Calculated properties

When bis(1-dimethylamino-2-propoxo)nickel adsorbed on a full inhibitor layer of (dimethylamino)trimethylsilane (bound by SiMe3(NMe2) + H* → SiC3H9* + C2H7N; 2.8 per nm²) on amorphous SiO2 film surface with an areal OH density of 4.1/nm² (1.45 nm² periodic slab, gas held at 10 Pa) is calculated with transition-state theory on optB88-vdW//r2SCAN+rVV10 (remark: not checked against measurements; crowded by its periodic images; one patch of a glass that a learned potential made; the slab has a lower form; with estimated vibrations), the log10 of the equilibrium fractional coverage by the intact molecule at 250 °C, ignoring reactions is -7.4.

When the reaction Hf(NMe2)4 → HfC8H24N4(H)* (in which the surface's O-H bond parts, with what it took from the surface in brackets; Hf(NMe2)4 = tetrakis(dimethylamido)hafnium) at a full inhibitor layer of pinacolborane (bound by HBpin + H* → BC6H12O2* + H2; 3.3 per nm²) on amorphous HfO2 film surface with an areal OH density of 6.7/nm² (1.19 nm² periodic slab, gas held at 10 Pa) is calculated with transition-state theory on HSE06-D3(BJ)//r2SCAN+rVV10 (remark: not checked against measurements; a higher saddle may lie on the way; one patch of a glass that a learned potential made; with estimated vibrations), the Arrhenius activation energy at 250 °C, relative to the adsorbed state is 3.53 eV, the log10(k/s⁻¹) from the adsorbed state at 250 °C is -24.1, the log10(k_rev/s⁻¹) at 250 °C is 5.0 and the log10 of the site-normalised forward rate (s⁻¹) at 250 °C, reverse step neglected is -33.6.

When MoF6 adsorbed on NH-covered TiN(111) with one group on every site that the next nitrogen layer would occupy (lateral cell area: 0.93 nm²) is calculated with r2SCAN+rVV10 (remark: crowded by its periodic images; the adsorbed molecule is an ion), the nearest-neighbor distance from the molecule's F to surface H is 2.14 Å, the adsorption-induced elongation of the molecule's longest-stretched Mo-F bond is 6 % and the sum of the Bader net atomic charges over the adsorbed molecule is -0.92 e.